The reaction RuCpEt(CO)2 → RuC9H10O2* (in which the surface's Si-N bond parts; RuCpEt(CO)2 = dicarbonyl(cyclopentadienyl)(ethyl)ruthenium) at a full inhibitor layer of acetic acid (bound by AcOH + NH2* → C2H3O2* + NH3; 4.3 per nm²), less one molecule per cell, on amorphous Si3N4 with 4.3 NH2 and 4.3 NH per nm² (1.16 nm² cell) was studied in r2SCAN+rVV10 (remark: one patch of a glass that a learned potential made; the slab has a lower form), where its interatomic distance between the reacting oxygen and silicon atoms at the transition state equals 2.23 angstrom, its interatomic distance between the reacting carbon and nitrogen atoms at the transition state equals 1.50 angstrom and its interatomic distance between the reacting silicon and nitrogen atoms at the transition state equals 1.91 angstrom.